Computed values

Task: estimate the r²SCAN on r²SCAN+rVV10 geometries result for an M-phase (P21/c) ZrO2 (-111) film with 6 layers of metal ions and vacuum on both sides (lutetium doping in the innermost layers, 2 Lu in place of Zr plus 1 O vacancy per 44 Å², bare surfaces) (remark: not checked against measurements).
Answer: solution energy (taking up bixbyite Lu2O3 and giving off monoclinic ZrO2) 0.695 eV per Lu and magnitude of the change on doping in the vacuum-level step 0.04 eV

Task: estimate the one-shot HSE06 on r²SCAN+rVV10 orbitals and geometries result for a free-standing (001) film of 6 cation layers cut from polar orthorhombic (Pca21) Hf0.5Zr0.5O2 (polar axis c, Hf and Zr in alternate planes, 1×2 cell, with 2 × (OH⁻ added on the positive face and H⁺ added on the negative face), doped with 2 Lu for Hf and 1 O vacancy per 53 Å² cell, dopants in the middle layers) (remark: not checked against measurements; includes a rearrangement of a face).
Answer: solution energy (taking up bixbyite Lu2O3 and giving off monoclinic HfO2) -0.102 eV per Lu